DFT results

bare (110)-oriented molybdenum surface, surface Mo atom (bonded to 10 Mo, and to C and Zn of the adsorbate; 0.2 Å above the adsorbate-free surface's top heavy atom) beside intact adsorbed ZnEt2, coverage 0.89 per nm²
functional: r2SCAN ΔSCF on r2SCAN+rVV10 geometries
remark: its lab check passed, but had no case like this; at best metastable, as a reacted form is lower
Mo 3d5/2 binding energy (referenced to the Fermi level, calibrated to one measured line): 227.76 eV
Mo 3d5/2 BE shift from the substrate signal: -0.14 eV
Mo 3d5/2 CLS in the initial-state approximation, relative to the substrate peak: -0.04 eV
relaxation contribution to the Mo 3d5/2 chemical shift with respect to the substrate peak: -0.10 eV